{"compound": "V_O near the a-ZrO₂/a-SiO₂ interface", "system": "distance to interface 2 = 0.3 Å, in a-SiO₂, nearest neighbors 1 × Si, 2 × Zr", "method": "TASK", "remark": "one site in one model; one charge is only metastable; includes a wider rearrangement of the stack; the same calculation in HSE06 missed its lab check", "ε(+2/+1) − E_VBM, a-ZrO₂ [eV]": 5.07}
{"compound": "O vacancy with added N near the amorphous ZrO₂/amorphous Al₂O₃ interface", "system": "d_int = 0.1 Å (in a-Al₂O₃, from interface #1)", "method": "HISS", "remark": "one site in one model; the passivant doesn't stay bonded at the defect; includes a wider rearrangement of the stack; an unsure charge correction; its depth differs with its charge; the same calculation in HSE06 missed its lab check", "ε(+5/+2) − E_VBM, a-ZrO₂ [eV]": 1.50}